Simulation summary

orthorhombic CoNb4Te4 (Pbam) by r2SCAN+rVV10 => Co-3d N(E_F) per eV per Co atom 0.67, Nb-4d N(E_F) per eV per Nb atom 0.72, Te-5s N(E_F) per eV per Te atom 0.005, Te-5p N(E_F) per eV per Te atom 0.15
triclinic Ba2MoO6Sm (P-1) by r2SCAN+U => m_e* along [111] 0.67 m_0, effective mass m_n* for electrons 3° away from the c axis 0.68 m_0
triclinic C20H16N4O16Pr2 (P-1) by r2SCAN+rVV10 => hole effective mass at 13° from the b axis 26 m_0, effective hole mass along a direction 4° from the a axis 50 m_0
Gd4FeO4Se4 (C2/m) by r2SCAN => Bader volume averaged over Gd sites 15.7 Å³, Bader volume averaged over Fe sites 9.8 Å³, Bader volume averaged over O sites 12.2 Å³, Bader volume averaged over Se sites 34.0 Å³
cubic AsMgPd (F-43m) by r2SCAN => Pd-4d N(E_F) per eV per Pd atom 0.35, As-4s N(E_F) per eV per As atom 0.046, As-4p N(E_F) per eV per As atom 0.79
orthorhombic Al4Au3Eu2Si2 (Cmmm) by r2SCAN => ρλ product along the least favorable axis 28.5 ×10⁻¹⁶ Ω m²
monoclinic CrNaP2S7 (C2) by r2SCAN => m_e* along b 1.7 m_0, electron mass 15° off the ab-plane normal 13 m_0, electron m* at 15° relative to the a axis 35 m_0
Tl2Pb2NpO6 (C2/m) by r2SCAN+U => mean Bader charge on thallium atoms 0.73 e, mean Bader charge on lead atoms 1.33 e, mean Bader charge on neptunium atoms 2.75 e, mean Bader charge on oxygen atoms -1.15 e
monoclinic C13H19N3O5 (P21) by r2SCAN+rVV10 => occupation n_2p per C atom 2.6, occupied C 2p band centre relative to the VBM -5.51 eV, occupation n_1s per H atom 0.5, occupied H 1s band centre relative to the VBM -6.92 eV, occupation n_2p per O atom 4.8, occupied O 2p band centre relative to the VBM -4.37 eV
tetragonal Cl4Rb2Ti (I4/mmm) by HSE06 => largest absolute integrated magnetization in any Ti atomic sphere 1.54 μB
monoclinic BiMn2O6Sr (Cm) by r2SCAN+U => magnetic moment per atom 0.70 μB per atom
La3Mg4Al2 (C2/m) by r2SCAN => occupation n_5d per La atom 2.6, centroid of the occupied La 5d PDOS (E_F = 0) -1.27 eV, occupation n_4f per La atom 0.1, centroid of the occupied La 4f PDOS (E_F = 0) -0.83 eV, occupation n_3p per Al atom 2.8, centroid of the occupied Al 3p PDOS (E_F = 0) -1.58 eV